DFT results

Q: What does r²SCAN give for NiRhCu4 (P4/mmm)?
A: The Ni-3d N(E_F) per eV per Ni atom is 0.93, the Rh-4d N(E_F) per eV per Rh atom is 1.47 and the Cu-3d N(E_F) per eV per Cu atom is 0.16.